| Crystal | Case | Functional | Remark | Result |
|---|---|---|---|---|
| the reaction Ru(dmbd)(CO)3* → Ru(dmbd)(CO)2* + CO* on Ru(10-15) precovered with 5.9 CO per nm² | 1.69 nm² cell, dmbd: 2,3-dimethylbutadiene | RPBE//rev-vdW-DF2 | any barrier to entering the layer is left out; no saddle, and the path may rise further | energy of the proposed path's top relative to the gas-phase reactant -0.14 eV |
| O2(ads) → 2 O(ads) on the Ir(211) surface with a preadsorbed MeCp coverage of 1.6 nm⁻² | simulation cell of 1.82 nm² in the surface plane | rev-vdW-DF2 | this method missed its lab check on clean surfaces' barriers; any barrier to entering the layer is left out; no saddle was found on the path | energy of the proposed path's top relative to the gas-phase reactant -2.66 eV |
| the reaction HCOOH* → CHOH* + O* on Mo(110) precovered with 7.1 CO per nm² | 1.12 nm² cell | RPBE//rev-vdW-DF2 | the barrier may be far too high, as the top wasn't joined to the reactant; any barrier to entering the layer is left out; no saddle, as the path falls straight to the products; the top lies below the separated reactants or products | energy of the proposed path's top relative to the gas-phase reactant -0.21 eV |
| AlI3* → AlI2* + I* on Al/Rh-terminated RhAl(110) with 4.9 I/nm² preadsorbed | simulation cell of 1.01 nm² in the surface plane | RPBE//rev-vdW-DF2 | the barrier may be too high, as the path starts above the reactants' lowest state; any barrier to entering the layer is left out; no saddle, and the path may rise further | energy of the proposed path's top relative to the gas-phase reactant 1.88 eV |
| splitting of surface-bound MoOCl4 into adsorbed MoCl4 and one oxygen adatom on the silicon-terminated (112) face of tetragonal MoSi2 precovered with 6.5 chlorine atoms per square nanometer | simulation cell of 1.24 nm² in the surface plane | RPBE//rev-vdW-DF2 | the surface itself rearranges; the layer rearranges into a higher form than its reference, and a lower one may exist; may include a further rebuilding of the surface; the barrier may be far too high, as the top wasn't joined to the reactant; any barrier to entering the layer is left out; no saddle, as the path falls straight to the products | energy of the proposed path's top relative to the gas-phase reactant 2.23 eV |
| reaction SiH3Cl* → SiH3* + Cl* on Ni-terminated δ-Ni2Si(100) (axes b < a < c) precovered with 5.7 CO per nm² | simulation cell of 1.05 nm² in the surface plane | RPBE//rev-vdW-DF2 | the barrier may be too high, as the path starts above the reactants' lowest state; the layer rearranges into a higher form than its reference, and a lower one may exist; no saddle was found on the path | energy of the proposed path's top relative to the gas-phase reactant 0.79 eV; energy of the proposed path's top less that on the clean surface, both relative to the gas 1.19 eV |
| Si3H8* → SiH3SiH2SiH2* + H* on Nb-precovered, Si-terminated NbSi2(10-12) (16.9 Nb/nm²) | simulation cell of 1.53 nm² in the surface plane | rev-vdW-DF2 | this method missed its lab check on clean surfaces' barriers; the surface itself rearranges; the layer rearranges into a lower form than its reference; the layer is metastable; no saddle, as the path falls straight to the products; a reactant or product has no intact minimum; further bonds break past the saddle | energy of the proposed path's top relative to the gas-phase reactant -2.44 eV |
| reaction Cu(P(CH3)3)(acac)* → Cu(P(CH3)3)* + acac* on Al-terminated θ-CuAl2(001) precovered with 2.7 CH3CH(CH2)CH3 per nm² | 1.83 nm² cell, acac: acetylacetonate | rev-vdW-DF2 | this method missed its lab check on clean surfaces' barriers; the layer rearranges into a higher form than its reference, and a lower one may exist; the search may have missed a lower arrangement of the layer; no saddle, as the path falls straight to the products | energy of the proposed path's top relative to the gas-phase reactant -3.65 eV |
| reaction Si2H6* → 2 SiH3* on Ni/Si-terminated NiSi(111) precovered with 1.9 (EtCp) per nm² | simulation cell of 1.54 nm² in the surface plane | rev-vdW-DF2 | this method missed its lab check on clean surfaces' barriers; the barrier may be far too high, as the top wasn't joined to the reactant; any barrier to entering the layer is left out; no saddle, as the path falls straight to the products | energy of the proposed path's top relative to the gas-phase reactant -0.01 eV |
| the reaction AlH3(N(CH3)3)* → AlH2(N(CH3)3)* + H* on Al-terminated γ-TiAl(110) precovered with 8.8 Cl per nm² | 1.37 nm² cell | optB88-vdW//rev-vdW-DF2 | the same calculation in rev-vdW-DF2 missed its lab check on clean surfaces' barriers; the layer has a lower arrangement that the search missed; the surface itself rearranges; counts from the reactant's rearranged layer; the search may have missed a lower arrangement of the layer; may include a further rebuilding of the surface; the layer is metastable; no saddle, as the path falls straight to the products | energy of the proposed path's top relative to the gas-phase reactant -1.70 eV |
| reaction Co(Me-amd)2* → Co(Me-amd)* + Me-amd* on Si-terminated CoSi2(111) precovered with 5.4 CH3 per nm² | 1.49 nm² cell, Me-amd: N,N'-dimethylacetamidinate | r²SCAN+rVV10//rev-vdW-DF2 | the same calculation in rev-vdW-DF2 missed its lab check on clean surfaces' barriers; the barrier may be far too high, as the path may not begin at the reactant's lowest pose; the surface itself rearranges; the barrier may be far too high, as the top wasn't joined to the reactant; no saddle, as the path falls straight to the products; may be bound too weakly, as this method favours another spin | energy of the proposed path's top relative to the gas-phase reactant -2.61 eV |
| Si3H8* → SiH3SiH2SiH2* + H* on I-precovered, Si-terminated TaSi2(10-12) (6.5 I/nm²) | simulation cell of 1.53 nm² in the surface plane | r²SCAN+rVV10//rev-vdW-DF2 | the same calculation in rev-vdW-DF2 missed its lab check on clean surfaces' barriers; the surface itself rearranges; the search may have missed a lower arrangement of the layer; the barrier may be far too high, as the top wasn't joined to the reactant; no saddle, as the path falls straight to the products; further bonds break past the saddle | energy of the proposed path's top relative to the gas-phase reactant 1.43 eV |
| Zn(C2H5)Cl* → Zn(C2H5)* + Cl* on Co(0001) | - | optB88-vdW//rev-vdW-DF2 | the same calculation in rev-vdW-DF2 missed its lab check; no saddle, as the path falls straight to the products; a reactant or product has no intact minimum | energy of the proposed path's top relative to the gas-phase reactant -1.08 eV |
| SiH2F2* → SiHF2* + H* on Rh(100) | - | optB88-vdW//rev-vdW-DF2 | the same calculation in rev-vdW-DF2 missed its lab check; it probably has a faster way to split; no saddle was found on the path; a reactant or product has no intact minimum | energy of the proposed path's top relative to the gas-phase reactant -0.27 eV |